Relaxed structures from a DFT study of Al(CH3)F adsorbed on Al-terminated NiAl(100)

They can include metastable forms and reference structures, such as a clean host or a free molecule. Learned potentials proposed many of the starting structures, and made any amorphous part.

A slab (Al49CFH3Ni36), relaxed in rev-vdW-DF2 with the first 48 atoms held:
90
Lattice="10.3862 0 0 -3.9947 9.5872 0 0 0 25" pbc="T T F"
Al 1.997 0.4 6
Al 5.992 1.198 6
Al -0.399 1.997 6
Al 3.595 2.796 6
Al 7.59 3.595 6
Al 1.198 4.394 6
Al 5.193 5.193 6
Al -1.198 5.992 6
Al 2.796 6.791 6
Al 6.791 7.59 6
Al 0.399 8.389 6
Al 4.394 9.188 6
Ni 0 0 7.44
Ni 3.995 0.799 7.44
Ni 7.989 1.598 7.44
Ni 1.598 2.397 7.44
Ni 5.593 3.196 7.44
Ni -0.799 3.995 7.44
Ni 3.196 4.794 7.44
Ni 7.19 5.593 7.44
Ni 0.799 6.392 7.44
Ni 4.794 7.19 7.44
Ni -1.598 7.989 7.44
Ni 2.397 8.788 7.44
Al 1.997 0.4 8.881
Al 5.992 1.198 8.881
Al -0.399 1.997 8.881
Al 3.595 2.796 8.881
Al 7.59 3.595 8.881
Al 1.198 4.394 8.881
Al 5.193 5.193 8.881
Al -1.198 5.992 8.881
Al 2.796 6.791 8.881
Al 6.791 7.59 8.881
Al 0.399 8.389 8.881
Al 4.394 9.188 8.881
Ni 0 0 10.321
Ni 3.995 0.799 10.321
Ni 7.989 1.598 10.321
Ni 1.598 2.397 10.321
Ni 5.593 3.196 10.321
Ni -0.799 3.995 10.321
Ni 3.196 4.794 10.321
Ni 7.19 5.593 10.321
Ni 0.799 6.392 10.321
Ni 4.794 7.19 10.321
Ni -1.598 7.989 10.321
Ni 2.397 8.788 10.321
Al 2.001 0.381 11.778
Al 6.003 1.201 11.752
Al -0.392 2.001 11.76
Al 3.614 2.795 11.772
Al 7.568 3.608 11.774
Al 1.213 4.397 11.776
Al 5.185 5.194 11.791
Al -1.214 6.025 11.754
Al 2.786 6.767 11.773
Al 6.781 7.599 11.795
Al 0.393 8.366 11.766
Al 4.409 9.189 11.766
Ni -0.818 4.05 13.118
Ni 4.049 0.769 13.188
Ni 8.016 1.625 13.177
Ni 1.598 2.388 13.183
Ni 2.406 8.769 13.189
Ni 0.005 0.06 13.313
Ni 5.609 3.185 13.292
Ni 3.185 4.747 13.314
Ni 7.204 5.579 13.287
Ni 0.769 6.341 13.287
Ni 4.73 7.213 13.254
Ni -1.61 7.993 13.327
Al 2.04 0.432 14.63
Al 6.027 1.166 14.6
Al 3.603 2.728 14.616
Al 5.201 5.206 14.62
Al -1.216 6.007 14.627
Al 2.752 6.774 14.619
Al 6.732 7.604 14.605
Al 0.437 8.396 14.593
Al 4.367 9.235 14.61
Al -0.407 2.083 14.656
Al 7.6 3.528 14.719
Al 1.188 4.302 14.701
F -1.125 5.706 16.422
Al -0.882 3.834 16.664
C -0.78 3.636 18.611
H -0.628 2.583 18.888
H 0.057 4.221 19.023
H 8.679 3.985 19.092

A slab (Al49CFH3Ni36), relaxed in rev-vdW-DF2 with the first 48 atoms held:
90
Lattice="10.3862 0 0 -3.9947 9.5872 0 0 0 25" pbc="T T F"
Al 1.997 0.4 6
Al 5.992 1.198 6
Al -0.399 1.997 6
Al 3.595 2.796 6
Al 7.59 3.595 6
Al 1.198 4.394 6
Al 5.193 5.193 6
Al -1.198 5.992 6
Al 2.796 6.791 6
Al 6.791 7.59 6
Al 0.399 8.389 6
Al 4.394 9.188 6
Ni 0 0 7.44
Ni 3.995 0.799 7.44
Ni 7.989 1.598 7.44
Ni 1.598 2.397 7.44
Ni 5.593 3.196 7.44
Ni -0.799 3.995 7.44
Ni 3.196 4.794 7.44
Ni 7.19 5.593 7.44
Ni 0.799 6.392 7.44
Ni 4.794 7.19 7.44
Ni -1.598 7.989 7.44
Ni 2.397 8.788 7.44
Al 1.997 0.4 8.881
Al 5.992 1.198 8.881
Al -0.399 1.997 8.881
Al 3.595 2.796 8.881
Al 7.59 3.595 8.881
Al 1.198 4.394 8.881
Al 5.193 5.193 8.881
Al -1.198 5.992 8.881
Al 2.796 6.791 8.881
Al 6.791 7.59 8.881
Al 0.399 8.389 8.881
Al 4.394 9.188 8.881
Ni 0 0 10.321
Ni 3.995 0.799 10.321
Ni 7.989 1.598 10.321
Ni 1.598 2.397 10.321
Ni 5.593 3.196 10.321
Ni -0.799 3.995 10.321
Ni 3.196 4.794 10.321
Ni 7.19 5.593 10.321
Ni 0.799 6.392 10.321
Ni 4.794 7.19 10.321
Ni -1.598 7.989 10.321
Ni 2.397 8.788 10.321
Al 1.988 0.394 11.755
Al 6.005 1.216 11.764
Al -0.39 1.995 11.79
Al 3.613 2.816 11.77
Al 7.602 3.57 11.753
Al 1.205 4.391 11.795
Al 5.165 5.196 11.781
Al -1.178 5.981 11.769
Al 2.775 6.786 11.778
Al 6.779 7.592 11.755
Al 0.397 8.373 11.75
Al 4.387 9.214 11.784
Ni 7.194 5.555 13.094
Ni 3.992 0.789 13.17
Ni 1.684 2.363 13.235
Ni 4.785 7.208 13.212
Ni -1.609 7.961 13.175
Ni 2.348 8.811 13.198
Ni 7.996 1.667 13.345
Ni 5.641 3.236 13.26
Ni -0.839 4.004 13.273
Ni 3.194 4.818 13.335
Ni 0.762 6.376 13.316
Ni 6.396 9.558 13.282
Al 2.033 0.356 14.601
Al 5.953 1.193 14.583
Al -0.324 1.992 14.599
Al 3.658 2.787 14.613
Al 1.171 4.35 14.624
Al 2.785 6.849 14.61
Al 6.799 7.545 14.612
Al 0.366 8.407 14.603
Al 4.359 9.196 14.613
Al 7.581 3.655 14.726
Al 5.202 5.258 14.704
Al -1.248 6.036 14.705
Al 7.148 5.712 16.548
C 7.574 3.519 16.845
H 8.529 2.961 16.865
H 6.743 2.812 17.003
H 7.629 4.101 17.788
F 7.059 6.181 18.164
